According to LAK on r2SCAN geometries, an O atom (bonded to 1 In, 1 Ga and 1 Zn; 2.40 Å from the defect) at an O vacancy holding one H (charge -1; as H on metal; the missing O was bonded to 3 In and 1 Ga; nearest metals Ga at 2.0 Å, In at 2.2 Å, In at 2.3 Å, In at 2.7 Å and In at 3.0 Å) in low-density amorphous InGaZnO$_{4}$ (5.53 g/cm³) (remark: such values missed their lab check; a learned potential made the glass; metals trap two of the electrons, and in HSE06 such forms are almost never as stable as charge +1) has a ¹⁷O NMR quadrupolar coupling parameter C_Q of 3.45 MHz.